Simulation summary

| crystal | case | method | kinetic energy of the SiCl along the normal (at 120.16 fs) [eV] | kinetic energy of the SiCl along the normal (at 153.35 fs) [eV] |
|---|---|---|---|---|
| Si(100)-2×1 fully covered by Cl-Si-Si-Cl dimers | recoil ejection of SiCl from the surface, one run with SiCl recoiling as a unit at an initial 9.525 eV along the outward normal, bound to the surface by 3 Si–Si bonds, its Si starting 1.94 Å below the uppermost atom, 1.18 nm² supercell at 0 K | r2SCAN molecular dynamics | 0.83 | 0.59 |